## Al4GdGe2Ni in R-3m
r2SCAN results
highest spin moment in any atom-centred sphere: 7.05 μ_B

## Cr3IrRh4 in I4/mmm
r2SCAN results
highest spin moment in any atom-centred sphere: 2.84 μ_B

## VNiSi in Pnma
r2SCAN results
highest spin moment in any atom-centred sphere: 1.33 μ_B
stabilization energy of the best altermagnetic state over the best competing magnetic state: -52 meV per magnetic atom

## Al3CoV12 in Pmmm
r2SCAN results
highest spin moment in any atom-centred sphere: 0.33 μ_B

## CrSe8Zr3 in R-3m
r²SCAN+rVV10 results
highest spin moment in any atom-centred sphere: 2.83 μ_B

## Fe4MgO16P4 in P-1
r²SCAN+U results
highest spin moment in any atom-centred sphere: 3.87 μ_B

## CaCrCuSe3 in P21/m
r2SCAN results
highest spin moment in any atom-centred sphere: 2.94 μ_B

## F2NaO2Ru in P21/c
r2SCAN results
highest spin moment in any atom-centred sphere: 1.14 μ_B
average spin splitting within 1 eV below the valence band maximum: 0.043 eV
average spin splitting within 1 eV above the conduction band minimum: 0.024 eV
stabilization energy of the best altermagnetic state over the best competing magnetic state: 0.0 meV per magnetic atom

## Cr2Ga4Sc in I4/mmm
r2SCAN results
highest spin moment in any atom-centred sphere: 3.01 μ_B

## Cl4InMnTl in P21/m
r²SCAN+U+rVV10 results
highest spin moment in any atom-centred sphere: 4.28 μ_B

## Fr2RbPdF6 in I4/mmm
r2SCAN results
highest spin moment in any atom-centred sphere: 0.61 μ_B

## CrIr3Y2 in R-3m
r2SCAN results
highest spin moment in any atom-centred sphere: 2.45 μ_B

## FeIr2 in Cmcm
r2SCAN results
highest spin moment in any atom-centred sphere: 3.12 μ_B

## CrSe4TiV in Cm
r2SCAN results
highest spin moment in any atom-centred sphere: 2.83 μ_B

## Ba2O6ScTc in C2/m
r2SCAN results
highest spin moment in any atom-centred sphere: 1.36 μ_B

## GaLaSc2 in P4/mmm
r2SCAN results
highest spin moment in any atom-centred sphere: 0.28 μ_B

## RbNaFe2Br8 in C2/m
r²SCAN+U+rVV10 results
highest spin moment in any atom-centred sphere: 3.89 μ_B

## Cr9Ti4 in R-3m
r2SCAN results
highest spin moment in any atom-centred sphere: 1.66 μ_B

## C2La5Sn2 in Pbam
r2SCAN results
highest spin moment in any atom-centred sphere: 0.17 μ_B
stabilization energy of the best altermagnetic state over the best competing magnetic state: -6.6 meV per magnetic atom

## Ba4Hf3NpO12 in Im-3m
r²SCAN+U results
highest spin moment in any atom-centred sphere: 2.55 μ_B

## F7MnRbZr in Cmcm
r²SCAN+U results
highest spin moment in any atom-centred sphere: 4.30 μ_B

## MgPt14V in P4/mmm
r2SCAN results
highest spin moment in any atom-centred sphere: 1.10 μ_B

## Eu5O12Ru2 in C2/m
r2SCAN results
highest spin moment in any atom-centred sphere: 6.00 μ_B

## FeRhZr2 in P4/mmm
r2SCAN results
highest spin moment in any atom-centred sphere: 1.88 μ_B

## Ce3K4PuSe8 in R-3m
r²SCAN+rVV10 results
highest spin moment in any atom-centred sphere: 4.84 μ_B

## FGdMoO4 in P21/c
r2SCAN results
highest spin moment in any atom-centred sphere: 6.85 μ_B
stabilization energy of the best altermagnetic state over the best competing magnetic state: -0.2 meV per magnetic atom

## Pt2Cm5O12 in C2/m
r2SCAN results
highest spin moment in any atom-centred sphere: 6.32 μ_B

## Mg14CoSb in P-6m2
r2SCAN results
highest spin moment in any atom-centred sphere: 1.84 μ_B

## Br4KMnNa in P21/m
r²SCAN+U+rVV10 results
highest spin moment in any atom-centred sphere: 4.39 μ_B

## BaCo2O8P2 in P-3
r²SCAN+U results
highest spin moment in any atom-centred sphere: 2.50 μ_B

## AsLaZr in I4/mmm
r2SCAN results
highest spin moment in any atom-centred sphere: 0.22 μ_B

## AsCoLi in P4/nmm
r2SCAN results
highest spin moment in any atom-centred sphere: 0.85 μ_B